[r²SCAN+rVV10] NiMn2GeO6 (#146): average volume per atom = 9.7 Å3/atom